DFT results

- Sc2MgSe2Te2 (space group P1): PBEsol elastic Debye temperature 136.3 K
- Ru5NiPt2 (space group I4/mmm): r2SCAN volume 13.6 Å³/atom
- Ag2MgSiSSe3 (space group Cm): MACE-MPA-0 (machine-learned potential) formation energy -0.54 eV/atom
- ScCaLiF6 (space group P-6): HSE06 computed band gap 8.66 eV
- Cr3N (space group P-6m2): PBEsol (remark: without LO-TO splitting) highest zone-center phonon frequency 615 cm-1
- Hg4CdS4Se (space group R3m): PET-MAD-S 1.6 (machine-learned potential) volume 26.7 Å³/atom
- BiAsTe2S (space group P2/m): r2SCAN+D3(BJ) formation energy -0.18 eV/atom
- BaSn2I6 (space group R-3m): r2SCAN+rVV10 lowest optical phonon at the zone centre (negative if imaginary) 14.13 cm⁻¹
- InNi3Al2 (space group R-3m): PBEsol lowest optical phonon at the zone centre (negative if imaginary) -87.59 cm⁻¹
- FeMnCo2Sc2Ge4 (space group C222): MACE-MPA-0 (machine-learned potential) (remark: not the ground state) transverse speed of sound in a polycrystal 2.739 km/s, elastic Debye temperature 369.1 K
- Mo6B3C (space group Amm2): MACE-MPA-0 (machine-learned potential) volume 11.2 Å³/atom
- InNb4C2S (space group P-6m2): SevenNet-l3i5 (machine-learned potential) (remark: without LO-TO splitting) highest zone-center phonon frequency 520 cm-1
- Zn2MgSeTe2 (space group P3m1), uniaxial strain ε = +2.4% along [0001]: SCAN0 computed smallest direct gap 2.240 eV
- SnLiKS2 (space group C2/m), pressurized to 2 GPa: PBEsol computed smallest direct gap 1.618 eV
- TiTaZrSi6 (space group P2): PET-OMAD-S (machine-learned potential) shear modulus (Hill average) 98.64 GPa, Young's modulus (Hill average) 241.2 GPa, Poisson's ratio (Hill average) 0.223, longitudinal speed of sound in a polycrystal 6.733 km/s, transverse speed of sound in a polycrystal 4.020 km/s, elastic Debye temperature 539.9 K
- K2RbBiF6 (space group R3), +3% biaxial strain in the (11-20) plane: PBEsol (remark: without LO-TO splitting) highest zone-center phonon frequency 411 cm-1